Computed values

| crystal | symmetry | functional | remark | result |
|---|---|---|---|---|
| GaInSeTe | #160 | PBE+D4 | doubtful | stiffness matrix element C44 11.99 GPa; Voigt-Reuss-Hill Poisson ratio ν<sub>VRH</sub> 0.265 |
| In4Ga3AlN8 | P3m1 | MACE-MPA-0 (machine-learned potential) | - | stiffness matrix element C44 52.16 GPa; Voigt-Reuss-Hill Poisson ratio ν<sub>VRH</sub> 0.290; empirical-model Hv 9.299 GPa; longitudinal wave speed c<sub>L</sub> in a polycrystal 5.843 km s⁻¹; S-wave velocity of the polycrystalline material 3.180 km s⁻¹; elastic-constant Debye temperature T<sub>D</sub> 440.7 K |